{"formula": "OH-terminated m-ZrO2(-111) (4.5 bridging OH nm⁻²)", "case": "surface Zr atom (bonded to 6 O; 1.9 Å below the adsorbate-free surface's top heavy atom) beside reacted Ta(NMe2)5 (turned into C10H31N5Ta (with H from the slab, on O)), surface coverage 0.75 nm⁻²", "xc": "HSE06 ΔSCF on r2SCAN+rVV10 geometries", "remark": "its lab check passed, but had no case like this; other products may be lower; less sure for a transition metal in a compound", "core-level Zr 3d5/2 binding-energy shift (relative to the substrate's own line) [eV]": 0.04}
{"formula": "amorphous Al2O3 with 7.2 OH per nm²", "case": "Zr atom (bonded to 4 N, and to O of the surface) of intact adsorbed Zr(NEtMe)4, coverage 0.45 per nm²", "xc": "PBEsol ΔSCF on r2SCAN+rVV10 geometries", "remark": "not checked against measurements; one small patch, and a learned potential made the glass; the surface is metastable, as it has a lower form; at best metastable, as a reacted form is lower; a bond of the surface opens; less sure for a transition metal in a compound", "core-level Zr 3d5/2 binding-energy shift (relative to Zr bonded to 4 N in gaseous Zr(NEtMe)4) [eV]": 0.74}